Computed values

Nb<sub>4</sub>Rh<sub>4</sub>As<sub>3</sub>P in #6 by DFT-r2SCAN → mean distance from P to its 9 nearest neighbours 2.553 Å, mean distance from As to its 9 nearest neighbours 2.618 Å